First-principles data

## Ca3Pd4Sn2 in C2/m, silicon-for-tin substitution, 1 in 8
PET-OMAD-S (machine-learned potential) results
substitution energy: 0.04 eV

## Cd8PS5Te2 in P1, close pair
r2SCAN results
minimum distance between the two phosphorus atoms: 3.882 angstrom

## Nb2Mn3Ge in P63/mmc, tantalum-for-niobium substitution, 1 in 12
SOGGA results
density of states within about 0.4 eV of the Fermi energy: 1.065 states/eV per atom
DOS spin polarization near E_F: 45.85 %
total spin magnetic moment of the cell: 18.19 Bohr magnetons
maximum local spin moment: 1.277 Bohr magnetons

## Ba2MgCu3As4 in P-4m2, neutral carbon in an interstitial position, 30-atom cell
HSE03 results
density of states within about 0.4 eV of the Fermi energy: 0.231 states/eV per atom

## MnBiO4 (010) in Cmmm, 6.7 Å film
r2SCAN results
vacuum work function: 6.47 eV

## Pb2CdSnTe4 in R3m
HISS results
electron effective mass m*: 0.14 m_e

## CaIrPtSi2 in P4/nmm, (100) surface, 8.2 Å film
r2SCAN+SOC results
surface energy: 1.58 J m⁻²

## HfPt2S2Se4 in P3m1, chlorine-for-sulfur substitution (next to 3 Hf), 1 in 8
rVV10 results
density of states within about 0.4 eV of the Fermi energy: 0.268 states/eV per atom

## Ti4P3 in I-43d, neutral phosphorus-on-titanium antisite, 28-atom cell, P-rich
PBEsol results
defect formation enthalpy ΔH_f: 0.61 eV

## Al3As2Sb in P63mc, Te substituting for As (site 1 of 2), 1 in 16
r2SCAN results
unit cell dimension a: 4.154 angstrom
c: 20.37 angstrom
avg. dopant–NN distance (4 neighbors): 2.726 angstrom
change in cell volume per atom: 1.528 %

## HfMoO4 (110) in I41/amd, 7.0 Å film
N12 results
remark: doubtful: it includes the strain energy of another functional's geometry
surface energy: 1.32 J m⁻²

## RbKPtTe2 in Imm2
HSE06 results
calculated minimum direct energy gap: 2.214 eV
hole effective mass m_h* harmonically averaged over directions: 0.520 m_e

## Ga3AlN2As2 in Pm, neutral aluminum-on-arsenic antisite (next to 1 Al and 3 Ga), 32-atom cell, from the pure elements
PBEsol results
defect formation enthalpy ΔH_f: 1.11 eV

## In2Te in C2/m
rMS-RPBEl results
remark: doubtful: it includes the strain energy of another functional's geometry
formation energy from the elements: -0.15 eV/atom
experiment: In2Te (orthorhombic, Pnnm): formation enthalpy = -79.9 kJ/mol (298 K)

## Al4NP2As in Cm, neutral phosphorus vacancy (site 2 of 2), 32-atom cell
PBE0 results
remark: doubtful
total spin magnetic moment of the cell: 0.500 Bohr magnetons
maximum local spin moment: 0.084 Bohr magnetons

## CeNiSb2 (100) in P4/nmm, 13.0 Å film
r2SCAN results
density of states within about 0.2 eV of the Fermi energy: 1.334 states/eV per atom

## Al5P3Sb2 in Imm2, neutral antimony self-interstitial, 50-atom cell, from the pure elements
PBEsol results
defect formation enthalpy ΔH_f: 3.36 eV

## Ta2PtGe2 in C2/m
PBEsol results
density of states within about 0.4 eV of the Fermi energy: 0.367 states/eV per atom
isotropic shear modulus μ (Hill approximation): 41.78 GPa
VRH Young's modulus: 116.7 GPa
maximum zone-centre phonon frequency ω_max of the modelled cell: 284.5 cm^-1
Poisson's ratio (Voigt–Reuss–Hill average): 0.397
v_L (polycrystal): 4.131 km/s

## ScHf2N3 (10-10) in P-3m1, 8.2 Å film
SOGGA results
vacuum work function: 4.07 eV

## Ca2Ni3As4 in P4mm, germanium-for-arsenic substitution (5-fold site), 1 in 16
PBEsol results
density of states within about 0.4 eV of the Fermi energy: 0.540 states/eV per atom

## Zr6RhAl2 in P-62m, Ge substituting for Al, 1 in 6
PBEsol results
substitution energy: -1.03 eV

## laurionite-type HPbOI (010), 10.4 Å film
HSE06 results
VBM depth below vacuum: 5.91 eV

## TiRuFeAl in F-43m
PBEsol+DMFT results
long-time d-shell moment in the paramagnet (maximum over sites): 0.631 Bohr magnetons
largest instantaneous d-shell magnetic moment: 1.809 Bohr magnetons

## δ-Pd2Al3 in P-3m1, Y substituting for Pd, 1 in 18
MACE-MPA-0 (machine-learned potential) results
substitution energy: 3.00 eV

## Al2O3 (010) in C2/c, 8.6 Å film
HSE06 results
electron affinity χ: 2.96 eV
experiment: Al2O3 (phase not stated): electron affinity = 1 eV

## RuRh4 (001) in I4/m, 7.5 Å film
r2SCAN results
mean distance to the closest neighbouring atom: 2.585 angstrom
height difference between the highest and lowest nuclei in the film: 5.574 angstrom
minimum interatomic distance: 2.578 angstrom

## Pd13Sn2 in P-1
PET-OMat-S (machine-learned potential) results
lowest zone-center optical phonon frequency (negative if imaginary): 71.11 cm^-1

## Cs2RuF2IBr3 in Fmm2
PBEsol results
remark: doubtful: the cell and its end members may not have kept one structure
energy of mixing ΔE_mix (reference states: Cs2RuF2Br4 and Cs2RuF2I4, both in space group I4/mmm): 4.188 meV atom⁻¹

## Ta3Nb2VC6 in C2/m, neutral carbon vacancy (site 2 of 2), 36-atom cell, from the pure elements
rev-vdW-DF2 results
remark: doubtful: it includes the strain energy of another functional's geometry
defect formation enthalpy ΔH_f: 0.60 eV

## Sc3PTe (010) in P21/m, 5.8 Å film
LDA results
vacuum work function: 3.56 eV

## CdZnS2 in I-42d
PBEsol results
mass per unit volume: 4.602 g/cm³
mean distance to the closest neighbouring atom: 2.375 angstrom
unit cell dimension a: 5.618 angstrom
c: 11.06 angstrom
average nearest-neighbor distance around Cd (CN = 4): 2.522 angstrom

## Y3O4Cl in Cmcm, neutral oxygen vacancy (site 1 of 3), 32-atom cell
r2SCAN results
average nearest-neighbor outward relaxation at the defect site: 0.050 angstrom
maximum host-atom displacement: 0.104 angstrom